Calculated properties

Compound; Symmetry; Functional; Remark; Energy relative to the composition-weighted average of HfZr₂TiO₈ and HfZr₂TiS₈ in their C222 forms [meV/atom]
HfZr₂TiS₄O₄; C2; DFT-r2SCAN; doubtful: it includes the strain energy of another functional's geometry; 203.2
HfZr2TiSO7; C2; WC; doubtful: the cell and its end members may not have kept one structure; 141.2